{"compound": "6-atom Ru nanocluster on bare Si-Co-Si-terminated CoSi₂(111)", "system": "lowest-energy structure lying parallel to the surface", "method": "r2SCAN+rVV10", "remark": "the flat form isn't level", "minimum intra-cluster Ru-Ru bond length [Å]": 2.47, "min. distance to a surface silicon atom [Å]": 2.31, "net Bader charge of the cluster [e]": -3.08, "Hirshfeld-partitioned net spin moment on the supported cluster [μB]": 3.9, "cluster/support interaction energy with the isolated cluster kept at its adsorbed geometry (positive for attraction) [eV]": 25.62}